Simulation summary

When an ordered monolayer of the carboxylic acid C11H5F17O2 (R-COOH → RCOO* + H*, R = 1H,1H,2H,2H-perfluorodecyl, H* on a surface anion) on clean Cu$_2$O(111) surface (2.15 molecules per nm², 2 per cell) is calculated with BEEF-vdW on rev-vdW-DF2 geometries (remark: this kind of calculation missed its lab check; such changes were mostly too negative; a non-stoichiometric surface may be more stable; protons moved, so the layer isn't quite the equation's product; includes a rearrangement of the surface), the Φ$_{coated}$ − Φ$_{uncoated}$ (step in E$_{vac}$ at zero band bending) is 0.10 eV.

We ran LAK on r²SCAN geometries on a Zn atom (neighbours O at 1.87, 1.93 and 2.01 Å; nearest metal Zn at 3.00 Å; 2.25 Å from the defect) at an O vacancy (charge +1; the missing O was bonded to 1 In, 1 Ga and 2 Zn; nearest metals Ga at 2.0 Å, Zn at 2.1 Å, Zn at 2.3 Å, In at 2.6 Å and Ga at 3.3 Å) in amorphous oxide with a metal composition of In:Ga:Zn = 3:1:2 (remark: not checked against measurements; a learned potential made the glass; the isotropic part lacks core polarization; this form is never the stable one in HSE06) and found that its zinc-67 isotropic hyperfine constant is 17.1 MHz, its principal value of A(⁶⁷Zn) with the smallest magnitude is 10.9 MHz, its ⁶⁷Zn hyperfine principal value (intermediate in magnitude) is 13.4 MHz and its ⁶⁷Zn hyperfine principal value (largest in magnitude) is 27.0 MHz.

When thermal ALD of Ir on Ir(111) using sequential exposures to Ir(acac)(CO)$_2$, O$_2$ and CH$_3$OH (doses: 10 Pa for 2 s then 100 Pa for 10 s then 100 Pa for 10 s, with 5 s purges, acac: acetylacetonate) is calculated with a mean-field microkinetic model on r²SCAN+rVV10//rev-vdW-DF2 (worse than guessing on published processes) (remark: this model missed its lab check; the model has no sink for the precursor's carbon, so any that stays limits growth), the ALD window start temperature (temperature scan 50 to 400 °C) is 250 °C.

When the gas-phase dissociation InH2(NiPr2) → InH2 + NiPr2 is calculated with r²SCAN-D4//ωB97X-D3(BJ) (remark: not checked against measurements), the 0 K bond dissociation energy is 2.41 eV.

When the aqueous reaction with reactants CH$_3$C(O)OOH and Si(GeH$_3$)$_3$(OSiH$_3$) and products CH$_3$COOH and Si(GeH$_3$)$_2$(OGeH$_3$)(OSiH$_3$) (undissociated molecules at 1 mol/L in pure water, no explicit solvent) is calculated with ωB97M-V/SMD//B3LYP-D4 (remark: checked against only a few measurements), the reaction Gibbs energy Δ$_r$G at 25 °C is -450.1 kJ mol⁻¹ and the electronic reaction energy is -455.6 kJ mol⁻¹.

We ran rev-vdW-DF2 on CO/t-WSi$_2$(112) (Si-terminated) and found that its shortest C–W bond length between adsorbate and surface is 2.03 Å and its d(C–O) in the adsorbate is 1.17 Å.

We ran r²SCAN+rVV10 with HSE06 band edges on B on P's site in In4AsP3 in P-43m (an ordered alloy, with the pure elements as reservoirs) (remark: not checked against measurements) and found that its E$_{form}$ (E$_F$ at midgap) is 3.43 eV and its favoured charge state with the Fermi energy at the middle of the band gap is -1 e.

We ran r²SCAN-D4//ωB97X-D3(BJ) on the gas-phase dissociative ionization e⁻ + W(NO) → W⁺ + NO + 2 e⁻ (remark: not checked against measurements; a ground state's spin is unsure) and found that its thermochemical threshold at 0 K is 11.28 eV.